InAlSTe2, atomically thin sheet by WC → electronic DOS in a window of about ±0.4 eV centered on the Fermi energy 0.305 states/eV per atom
WVS4 in P-6m2, Sb substituting for S (next to 3 W), 1 in 16 by PBE+D3(BJ) → electronic DOS in a window of about ±0.4 eV centered on the Fermi energy 0.488 states/eV per atom, electron spin polarization in an energy window around EF -13.29 %, total spin moment per cell 2.141 μ_B, largest local magnetic moment (spin contribution) 0.585 μ_B
TiPt2Se6 in P-3m1 by rev-vdW-DF2 (remark: doubtful: the average over energy may be far from the value at the Fermi level itself, and can even change the other way) → electronic DOS in a window of about ±0.4 eV centered on the Fermi energy 0.286 states/eV per atom
SnSb2Se2Te2 in R-3m, substitutional gallium on the tin site, on 1 of 4 sublattice sites by LDA → electronic DOS in a window of about ±0.4 eV centered on the Fermi energy 0.402 states/eV per atom
KNi2Se2 in I4/mmm by PBEsol → electronic DOS in a window of about ±0.4 eV centered on the Fermi energy 1.090 states/eV per atom
FePtNi6 in P4/mmm, neutral missing nickel atom (next to 8 Ni and 4 Pt), periodic cell with 32 atoms by LDA → electronic DOS in a window of about ±0.4 eV centered on the Fermi energy 1.245 states/eV per atom, electron spin polarization in an energy window around EF -45.53 %, total spin moment per cell 26.07 μ_B, largest local magnetic moment (spin contribution) 2.782 μ_B
TaCu in R-3m, neutral Cu-on-Ta antisite, 32-atom cell by PBE → electronic DOS in a window of about ±0.4 eV centered on the Fermi energy 0.725 states/eV per atom
CuSnO2 in Pm, neutral Sn vacancy (site 3 of 3), 24-atom cell by SCAN → electronic DOS in a window of about ±0.4 eV centered on the Fermi energy 0.401 states/eV per atom
RuCuAl2 in Cmmm, neutral ruthenium-on-copper antisite (next to 8 Al, 3 Cu and 3 Ru), periodic cell with 32 atoms by PBEsol → electronic DOS in a window of about ±0.4 eV centered on the Fermi energy 0.303 states/eV per atom
KMnAs in P4/nmm, neutral missing potassium atom, periodic cell with 24 atoms by PBEsol → electronic DOS in a window of about ±0.4 eV centered on the Fermi energy 0.252 states/eV per atom, total spin moment per cell 0.001 μ_B, largest local magnetic moment (spin contribution) 3.467 μ_B
NbMoN2 in P-3m1, In substituting for Mo, 1 in 8 by PBE → electronic DOS in a window of about ±0.4 eV centered on the Fermi energy 0.379 states/eV per atom
Pt3In5Al in P3m1, neutral missing aluminum atom, periodic cell with 36 atoms by PBE → electronic DOS in a window of about ±0.4 eV centered on the Fermi energy 0.395 states/eV per atom